First-principles data

BEEF-vdW on rescaled rev-vdW-DF2 geometries predicts that interstitial H in the subsurface of Si/Ti-terminated Ti5Si3(0001) (5 H adatoms per cell (10.4 nm⁻²), the most weakly bound one moved to its preferred subsurface site no deeper than 2.15 Å while the rest remain adsorbed) (remark: the same calculation in rev-vdW-DF2 missed its lab check on pure metals) has a relative energy (on-surface hydrogen taken as zero) of -0.39 eV. self-consistent HSE06 on r²SCAN+rVV10 geometries gives a shorted capacitor of polar (Pca21) HfO2 (001) between Ni-ended NiSi2(001) electrodes (8 cation planes thick, fluorite-type NiSi2 strained to fit the film, abrupt single-domain model, polarization counted from cubic fluorite) (remark: not checked against measurements; the electrode is strained by up to 6.7%; sensitive to the k-mesh; a hybrid is unreliable in the metal) an electric field in the film perpendicular to the interfaces (positive in the polarisation direction) of 1.5 MV/cm. r²SCAN+rVV10 on rev-vdW-DF2 geometries predicts that an ordered monolayer of the carboxylic acid C12H24O3 (R-COOH → RCOO* + H*, R = 11-hydroxyundecyl, H* on a surface anion) on bare monoclinic ZrO2(-111) (4.51 molecules per nm², 2 per cell) (remark: not checked against measurements) has a reaction energy per molecule relative to the uncoated surface and gas-phase molecules (negative = favorable) of -3.11 eV. rev-vdW-DF2 predicts that the band of the bend of OH bonded to Si (mixed with the Si-O stretch of OH bonded to Si; the higher in wavenumber of 2 such; one mode per cell) at the reacting site before the step O-H* + O-HfBr3* → (O)2HfBr2* + HBr (earlier: HfBr4 binds at O-H and loses Br as HBr) on amorphous SiO2 with 4.1 OH/nm² (1.5 nm² surface cell) (remark: not checked against measurements; one small patch, and a learned potential made the glass) has an IR intensity per cell with the field normal to the surface of 3.7 km/mol. r²SCAN on HSE06 geometries gives Si_Ge-Y_Ge in hexagonal GeO2 (charge 0, spin 1/2, about C1 symmetry, nucleus: Si with 4 O at 1.58 to 1.64 Å, part of the defect, 3.66 Å from the atom with the most spin) (remark: a lower, rearranged state exists; the isotropic part lacks core polarization) a ²⁹Si isotropic hf coupling (A_xx + A_yy + A_zz)/3 of 0.84 MHz and a ²⁹Si anisotropic HFCC A_aniso (A∥ = A_iso + 2A_aniso) of -0.29 MHz. HSE06 on r²SCAN geometries gives an In atom (bonded to 5 O; to 6 O without the defect; 2.45 Å from the defect) at an O vacancy holding two H (charge 0; as two H on metals; the missing O was bonded to 3 In and 1 Ga; nearest metals In at 2.1 Å, Ga at 2.2 Å, In at 2.3 Å, In at 2.4 Å and In at 3.3 Å) in amorphous oxide of In and Ga in the atomic ratio 3:1 (remark: such values missed their lab check, which had only other elements; a learned potential made the glass) a nuclear quadrupole interaction constant C_Q(¹¹⁵In) of -246 MHz. rev-vdW-DF2 gives CH3NCH2 adspecies on the Si termination of Mo5Si3(110) (remark: this method missed its lab check on binding energies) a harmonic free energy of adsorption at 10 Pa and 200 °C of -0.86 eV, a harmonic free energy of adsorption at 10 Pa and 300 °C of -0.57 eV and a harmonic free energy of adsorption at 10 Pa and 400 °C of -0.29 eV. rev-vdW-DF2 predicts that the reaction Ru(C6H6)(tmm)* → Ru(C6H6)* + tmm* on Ru(0001) precovered with 7.5 NH per nm² (1.59 nm² cell, tmm: trimethylenemethane) (remark: the layer has a lower arrangement that the search missed; the barrier may be too high, as the path starts above the reactants' lowest state) has a r(Ru···C) of the scissile bond in the transition structure of 2.26 Å, a magnitude of the imaginary vibrational wavenumber at the saddle point, slab kept rigid of 44 cm⁻¹, a net Bader charge of the adsorbate at the transition state of -0.43 e and a zero-point vibrational energy correction to the forward reaction barrier of -0.10 eV. r²SCAN+rVV10 predicts that the etch step *Ga + *OH + HF(g) + HF(g) → *Ga-F + HF(g) + H2O(g) (HF turning OH into H2O, with a second HF as the proton's relay) on hydroxylated β-Ga2O3(010) (5.8 nm⁻² terminal OH, 5.8 nm⁻² bridging OH) (cell area 1.37 nm²) has an E_HOMO − E_vac of the slab before reaction of -6.92 eV, an E_LUMO (slab, before reaction, vs. vacuum) of -3.52 eV, a vacuum-referenced energy of the slab's highest occupied state after reaction and desorption of any volatile product of -7.05 eV and a bottom of the slab's unoccupied states relative to vacuum at the end of the step, with any evolved gas removed of -3.76 eV. PBE0-D3(BJ) on r²SCAN+rVV10 geometries predicts that the reaction Al-O + HCl → Al-Cl + H-O of one molecule with one Al-O bond in vitreous LaAlO3 (attack at Al with 4 O nearest neighbors, breaking a typical 1.79 Å bond to O, which has 2 Al and 1 La neighbors and bond angles of 93° and 126° with that bond) (remark: a learned potential made the glass) has a computed supercell bandgap at the Γ point prior to insertion of the molecule of 6.00 eV. r²SCAN gives an O atom (of a hydroxyl; neighbours Zn at 2.06 Å (which has 5 O), Zn at 2.14 Å (6 O), In at 2.18 Å (6 O); H at 0.972 Å; 0.97 Å from the defect) at interstitial H (charge +1; as a hydroxyl; nearest metals Zn at 2.5 Å, Zn at 2.5 Å, Zn at 2.5 Å, In at 2.7 Å and In at 2.8 Å) in amorphous oxide of In and Zn in the atomic ratio 1:1 (remark: not checked against measurements; a learned potential made the glass; includes a lasting rearrangement of the glass; without the cell's charged background, about 0.2 eV higher per unit of positive charge; with the core hole its sign may differ) an initial-state O 1s binding energy relative to the average for oxygen in the defect-free film of 0.88 eV and an initial-state O 1s core-level binding energy shift relative to the same atom in the defect-free structure of 1.22 eV. PBEsol on r²SCAN geometries gives Si-for-W substitution in amorphous W36Si14N50 (avg. over sites) (remark: not checked against measurements; a learned potential made the glass; sites were chosen for an easy hop of the host's atom) a binding energy with an adjacent tungsten vacancy, positive when binding is favorable of 0.32 eV.